First-principles data

Formula & Space group & System & Functional & Remark & Work function φ [eV] \\
\hline
PdZrGe & P2$_1$/m & (0 1 0) surface plane, 5.9 Å film & v2-sregTM & - & 4.29 \\
NiHfGe & Pnma & (0 1 0) surface plane, 5.7 Å film & DFT (r2SCAN) & - & 4.45 \\
Mn2Fe5Co & P3m1 & (11-20) surface, 4.9 Å film & HISS & doubtful: the cells may differ in a second way, such as a distortion that only some of them made, so their differences needn't come from the stated change & 3.87 \\
In$_4$IrLa & Pmma & (0 0 1) surface plane, 22.3 Å film & hybrid DFT (HSE06) & - & 3.39 \\
ZrAu2Al2 & P4/nmm & (100) surface, 8.1 Å film & DFT (LDA) & - & 4.72 \\
AgSbSe & Pnma & (010) surface, 8.6 Å film & MS-B86bl & - & 4.76 \\
Sn$_4$AuIr & - & (101) surface slab, about 11 Å thick ({111} on the underlying cubic axes), with In for the outermost Sn & rMS-RPBEl & - & 4.04 \\
Pd$_2$Pt$_3$Ba$_8$ & C2/m & (1 1 0) surface plane, 7.6 Å film & HISS & doubtful: the differences between the cells may be largely numerical noise or rounding & 2.26 \\
silver(II) fluoride & I4/mcm & (1 0 1) surface plane, 8.6 Å film & vdW-DF-cx & - & 7.05 \\
Y$_2$SbTe & P4/mmm & (1 1 0) surface plane, 18.3 Å film & hybrid DFT (HSE06) & doubtful & 3.18 \\
TaAsTe & Immm & (1 0 0) surface plane, 5.4 Å film & DFT (r2SCAN) & - & 4.59 \\
ZrHf$_3$SeTe$_7$ & - & Bi-on-Hf substitution ($\mathrm{Bi_{Hf}}$) (site 1 of 3) in a sheet, 1 in 12 & DFT (PBEsol) & - & 4.87 \\